Calculated properties

## GaN, nitrogen-iron pair (N(i)–Fe(Ga)), charge +2, spin 2, about C1 symmetry, nucleus: Ga with 4 N at 1.94 to 1.97 Å, 3.26 Å from the atom with the most spin
hybrid DFT (HSE06) results
remark: may be spin-contaminated; the sign means little, as η is near 1
⁶⁹Ga nuclear quadrupole coupling eQV_zz/h: 7.24 MHz
nuclear quadrupole coupling asymmetry η: 0.91

## β-Ga2O3 [C2/m], Zn on Ga's site next to interstitial Li, charge +1, spin 1/2, on the Ga site with 4 O at a mean 1.84 Å, about C1 symmetry, nucleus: Ga with 6 O at 1.92 to 2.08 Å, 2.01 Å from the atom with the most spin
DD-PBE0 on HSE06 geometries results
⁶⁹Ga nuclear quadrupole coupling eQV_zz/h: 11.4 MHz
site spin magnetisation (Voronoi-cell integration): -0.005 electrons